Simulation summary

TASK predicts that AlAsSSe3 (space group P1) (remark: doubtful) has a hole effective mass (harmonic mean over directions) of 1.310 mₑ.
PET-MAD-S 1.6 (machine-learned potential) gives orthorhombic ZrNb2C2 (space group Immm, #71) an incompressibility of 187 GPa.
MACE-MPA-0 (machine-learned potential) predicts that cubic VSi2 (vanadium disilicide) (space group Fm-3m, #225) has a relative energy vs. the P6422 polymorph of 711.3 meV/atom.
MACE-MPA-0 (machine-learned potential) gives InGa3As3P (space group R3m) a V/N of 24.4 Å³ per atom.